{"formula": "Sc4InS6", "sg": "Cmcm, no. 63", "xc": "r²SCAN+rVV10", "volume per atom [Å³ per atom]": 20.3}
{"formula": "Ca2NI", "sg": "P63/mmc, no. 194", "xc": "HSE", "volume per atom [Å³ per atom]": 22.7}
{"formula": "gadolinium titanate pyrochlore", "xc": "HSE", "volume per atom [Å³ per atom]": 11.9}
{"formula": "Ti6WRh5", "sg": "Cmmm, no. 65", "xc": "r²SCAN", "volume per atom [Å³ per atom]": 14.8}